ZrAsS (Immm) by r2SCAN -> density 5.67 g/cm³, energy above competing phases -39 meV/atom, cohesive energy 5.25 eV/atom, states at Fermi level 0.20 per eV per atom